Calculated properties

amorphous SiO2 surface bearing 4.1 OH groups per nm², reaction O-H* + HfCp(NMe2)3 → O-Hf(C5H5)(NMe2)2* + HNMe2 (HfCp(NMe2)3 = (cyclopentadienyl)tris(dimethylamido)hafnium) at a full inhibitor layer of methanesulfonic acid (bound by MeSO3H + OH* → CH3SO3* + H2O; 3.4 per nm²), less one molecule per cell,, 1.45 nm² cell, gas at 10 Pa
functional: transition-state theory on HSE06-D3(BJ)//r²SCAN+rVV10
remark: not checked against measurements; a spectator ligand has slipped on or left its metal; an unconfirmed saddle; one patch of a glass that a learned potential made; the slab has a lower form; with estimated vibrations
log10 of the net rate per site in s⁻¹, ignoring competing reactions (150 °C): -5.0
log10 of the net rate per site in s⁻¹, ignoring competing reactions (250 °C): -5.2
log10 of the net rate per site in s⁻¹, ignoring competing reactions (350 °C): -5.3